{"formula": "Rh2CuGe (rhodium copper germanide)", "sg": "No. 225", "case": "substitutional iron on the rhodium site, site fraction 1/16", "xc": "HSE06 hybrid DFT", "spin polarisation of the electronic states near the Fermi level [%]": -13.05, "net spin magnetization integrated over the cell [Bohr magnetons]": 3.056, "largest local spin magnetic moment μ_spin [Bohr magnetons]": 3.267}
{"formula": "spinel Mg2VO4", "xc": "r2SCAN meta-GGA", "spin polarisation of the electronic states near the Fermi level [%]": 99.87, "largest local spin magnetic moment μ_spin [Bohr magnetons]": 0.813}
{"formula": "CsCuCoS2", "sg": "I-4m2", "case": "(100) surface, 5.7 Å film", "xc": "r2SCAN meta-GGA", "remark": "doubtful", "spin polarisation of the electronic states near the Fermi level [%]": -12.08}
{"formula": "MnPd4Al5", "sg": "P4/mmm", "case": "(110) surface, 8.5 Å film", "xc": "DFT (PBEsol)", "remark": "doubtful", "spin polarisation of the electronic states near the Fermi level [%]": -15.92}